Computed values

| formula | space group | system | functional | remark | defect formation enthalpy ΔH_f [eV] |
|---|---|---|---|---|---|
| SnSi5C6 | P3m1 | V_{Si} (q = 0) center (site 3 of 5), 48-atom supercell, referenced to the pure elements | r²SCAN+rVV10 | doubtful: it includes the strain energy of another functional's geometry | 7.20 |
| Ge3N4 | I-43d | H_{i} (q = 0) center, 28-atom cell, Ge-rich growth conditions | PET-OMat-S (machine-learned potential) | - | 0.20 |
| Ge7SeTe6 | R3 | Ge_{Te} (q = 0) center (site 2 of 2), 28-atom supercell, referenced to the pure elements | r²SCAN+rVV10 | doubtful: it includes the strain energy of another functional's geometry | 1.57 |
| GaB4P5 | Cm | neutral Ga-on-P antisite (site 1 of 5), 30-atom cell, from the pure elements | PBEsol | - | 2.35 |
| Mg2CdZnTe4 | P1 | V_{Zn} (q = 0) center (site 1 of 2), 32-atom supercell, referenced to the pure elements | MACE-MPA-0+D3(BJ) (machine-learned potential) | - | 1.78 |
| In2CS | R3m | O_{i} (q = 0) center, 28-atom supercell, referenced to the pure elements | PBEsol | - | -0.50 |
| Ta2NbN3 | P-6 | V_{Ta} (q = 0) center (6-fold site), 36-atom supercell, referenced to the pure elements | r2SCAN | doubtful: it includes the strain energy of another functional's geometry | 4.36 |
| LiZrNbCu | Pmm2 | Nb_{Li} (q = 0) center (next to 2 Cu, 2 Li, 6 Nb and 1 Zr), 32-atom supercell, referenced to the pure elements | SevenNet-0 (machine-learned potential) | - | -0.26 |
| RuRhGa2 | Fm-3m | neutral Ga-on-Ru antisite, 32-atom cell, from the pure elements | MACE-MPA-0 (machine-learned potential) | - | 1.11 |
| TiCoNi2Si2 | Pmc2_1 | V_{Co} (q = 0) center, 24-atom supercell, referenced to the pure elements | PET-OMat-S (machine-learned potential) | - | 1.42 |
| Mg3Sb2 | C2/m | Sb_{i} (q = 0) center, -2% biaxial (10-10) strain, 30-atom supercell, Mg-rich conditions | r²SCAN+D3(BJ) | doubtful: it includes the strain energy of another functional's geometry | 4.34 |
| NaLiAl2Se4 | C2221 | neutral Al vacancy (site 1 of 2), 32-atom cell, from the pure elements | LDA | doubtful: it includes the strain energy of another functional's geometry | 4.66 |
| GaAl2Sb3 | P3m1 | V_{Al} (q = 0) center (site 2 of 2), 24-atom supercell, referenced to the pure elements | PET-OMat-S (machine-learned potential) | - | 2.27 |
| Li4PbSe2I2 | P4/mmm | Pb_{Se} (q = 0) center, 36-atom supercell, referenced to the pure elements | PBEsol | - | 4.00 |
| Zn3TeO6 | R3 | V_{Zn} (q = 0) center (site 3 of 3), 40-atom supercell, referenced to the pure elements | r2SCAN | - | 6.10 |
| KFeF3 | I4/mcm | V_{F} (q = 0) center (site 2 of 2), 30-atom supercell, referenced to the pure elements | LDA | doubtful: it includes the strain energy of another functional's geometry | 6.03 |
| hcp Au | P6_3/mmc | B_{i} (q = 0) center, 36-atom supercell, referenced to the pure elements | PET-OMat-S (machine-learned potential) | - | 1.26 |
| Pt2Al3 | P-3m1 | O_{i} (q = 0) center, -0.8% biaxial (0001) strain, 30-atom supercell, Al-rich conditions | r2SCAN | doubtful: it includes the strain energy of another functional's geometry | -0.82 |
| NbWAl10 | P312 | V_{Al} (q = 0) center (site 3 of 5), 36-atom supercell, referenced to the pure elements | PET-OMAD-S (machine-learned potential) | - | 1.83 |
| Be2Ir4GaAl | R-3m | Be_{Ga} (q = 0) center, 32-atom supercell, referenced to the pure elements | r2SCAN | - | 0.16 |
| PdAu2 | I4/mmm | V_{Pd} (q = 0) center, 27-atom cell, Au-rich growth conditions | PET-OMat-S (machine-learned potential) | - | 0.62 |
| ordered Hf0.5Zr0.5S2 | P2/m | Zr_{Hf} (q = 0) center, 24-atom supercell, referenced to the pure elements | PBE+D3(BJ) | - | 0.10 |
| chalcopyrite MgSiAs2 | I-42d | neutral H interstitial, 32-atom cell, from the pure elements | r2SCAN | doubtful: it includes the strain energy of another functional's geometry | 1.88 |
| InGaO3 | R-3 | In_{i} (q = 0) center, 40-atom supercell, referenced to the pure elements | SevenNet-l3i5 (machine-learned potential) | - | 5.65 |
| ordered Mg0.5Zn0.5O | P3m1 | Zn_{Mg} (q = 0) center, -1.5% biaxial (0001) strain, 36-atom supercell, elemental reference states | PBEsol | - | 2.41 |
| Ga3AlN4 | P3m1 | neutral Al-on-Ga antisite (site 3 of 3), 32-atom cell, from the pure elements | LDA | - | -1.84 |
| SnTe2 | I41/amd | neutral Te vacancy, 24-atom cell, Sn-rich | r2SCAN | - | -0.10 |
| BN | P-6m2 | H_{i} (q = 0) center, 36-atom cell, B-rich growth conditions | LDA | doubtful: it includes the strain energy of another functional's geometry | 2.86 |
| YScSi2O7 | C2 | neutral O vacancy (site 2 of 4), 33-atom cell, from the pure elements | r²SCAN+rVV10 | doubtful: it includes the strain energy of another functional's geometry | 6.55 |
| ordered Zr0.5Ti0.5Se2 | P2/m | Ti_{i} (q = 0) center, 24-atom supercell, referenced to the pure elements | r²SCAN+D3(BJ) | doubtful: it includes the strain energy of another functional's geometry | -1.82 |
| TaMo2CrN4 | P-6m2 | V_{Cr} (q = 0) center, 32-atom supercell, referenced to the pure elements | AM05 | doubtful: it includes the strain energy of another functional's geometry | 2.19 |
| GeS | - | V_{Ge} (q = 0) center in a sheet, 32-atom cell, Ge-rich growth conditions | PBE | - | 1.66 |